DFT results

PBE+U gives F₄FeRb [Pmmn] an E_f of -2.9 eV per atom.